First-principles data

Calculations on Ag at the Te position (Ag$_{Te}$) (site 2 of 5) in Ga$_7$Te$_{10}$ in R32, #155 (1-in-20 replacement) with DFT (PBEsol) (remark: doubtful) yield a substitution energy E$_{sub}$ of 1.6 eV.
With vdW-DF-C09, we obtain for Li at the Au position (Li$_{Au}$) in Au$_2$Ba$_5$Ga in Fmmm, #69 (1-in-8 replacement) (remark: doubtful: it includes the strain energy of another functional's geometry) a substitution energy E$_{sub}$ of 1.6 eV.
Calculations on P at the S position (P$_{S}$) (site 1 of 2) in Cd$_5$S$_3$Se$_2$ in Cm, #8 (1-in-9 replacement) with r2SCAN+rVV10 yield a substitution energy E$_{sub}$ of 2.6 eV.
With GAM, we obtain for O at the N position (O$_{N}$) (next to 2 Nb and 4 Zr) in N$_5$Nb$_2$TiZr$_2$ in I4mm, #107 (1-in-25 replacement) (remark: doubtful: it includes the strain energy of another functional's geometry) a substitution energy E$_{sub}$ of -2.6 eV.
With HSE06 hybrid DFT, we obtain for Br at the Cl position (Br$_{Cl}$) in cubic perovskite thallium manganese chloride in Pm$\bar{3}$m, #221 (1-in-18 replacement) a substitution energy E$_{sub}$ of 0.4 eV.
Calculations on Pt substituting for Zr in ZrO2 in Pca21 (1 in 16) with MS-B86bl (remark: doubtful: it includes the strain energy of another functional's geometry) yield a substitution energy E$_{sub}$ of 9.7 eV.
With r2SCAN meta-GGA, we obtain for Pt at the Co position (Pt$_{Co}$) in Co$_2$HfSi$_2$ in I4/mmm, #139 (1-in-10 replacement) a substitution energy E$_{sub}$ of -0.2 eV.
Calculations on Co at the Zn position (Co$_{Zn}$) in chalcopyrite zinc germanium phosphide in I$\bar{4}$2d, #122 (1-in-8 replacement) with SevenNet-0+D3(BJ) (machine-learned potential) yield a substitution energy E$_{sub}$ of 0.2 eV.